First-principles data

Formula  Case  Theory  Remark  Result
Si0.5Ge0.5(100)-(2×1), with one H on each dimer atom  etch step Cl2(g) → Cl (on a further Si) + Cl (on the site's neighbour Si), with the surface's Si-Si parted, and Si-H formed (the first reaction of Cl2 near the Si-Si back bond of (*GeH)(*Si)2SiH), near the site: one Si that starts bonded to Si at 2.35, Ge at 2.38, Ge at 2.40 and Ge at 2.41 Å, 1.22 nm² cell  RPBE//r²SCAN+rVV10  not checked against measurements; one random arrangement of the alloy  adsorption energy before reaction (negative if bound) 0.08 eV; reaction energy (from the separated reactants to the product) -1.03 eV
solid Fe(C6H12NS2)3 (C6H12NS2 has SMILES CCN(C(=S)[S-])C(C)C)  P21/c molecular crystal with 4 formula units in the primitive unit cell  rev-vdW-DF2  this method missed its lab check on differences between like compounds; this functional's sublimation energies depend on the pseudopotentials  static sublimation energy (no vibrations) 213.3 kJ/mol; sublimation enthalpy at 298 K (estimated as the static energy minus 2RT) 208.4 kJ/mol; energy to separate the crystal into unrelaxed molecules 222.5 kJ/mol; energy change of a free molecule on relaxing from its shape in the crystal -9.2 kJ/mol
vapor-phase ligand metathesis of ReCl₅ with Al(CH₃)₃ giving Re(CH₃)Cl₄ and Al(CH₃)₂Cl  -  transition-state theory with Eckart tunneling on PBE0-D3(BJ)//ωB97X-D3(BJ)  not checked against measurements; in ωB97M-V at 300 °C it's limited by collisions, so only an upper bound; a far lower saddle may exist; overstated, as the saddle lies below the reactants; a second search found a slower path, over a saddle; strong spin-orbit coupling is left out  log10 of the rate constant in cm³ molecule⁻¹ s⁻¹ (100 °C, high-pressure limit) -9.5; log10 of the rate constant in cm³ molecule⁻¹ s⁻¹ (200 °C, high-pressure limit) -9.5; log10 of the rate constant in cm³ molecule⁻¹ s⁻¹ (300 °C, high-pressure limit) -9.6; log10 of the rate constant in cm³ molecule⁻¹ s⁻¹ (400 °C, high-pressure limit) -10.0
GeSe₂ in the amorphous state  reaction Se-Se + HCl → Se-Cl + H-Se of one molecule with one Se-Se bond, one bond chosen as typical (2.35 Å), attacked Se coordinated by 1 Se and 1 Ge, leaving Se by 1 Se and 1 Ge, angle to the bond 96°  r²SCAN+rVV10  a learned potential made the glass; the attacked bond doesn't fully break  theoretical gap of the cell at Γ (in the product) 1.21 eV